Computed values

At the r²SCAN with HSE06's shift level, amorphous Zn71Mg29 oxide (remark: a learned potential made the glass) shows a real part of the refractive index at 633 nm of 1.958.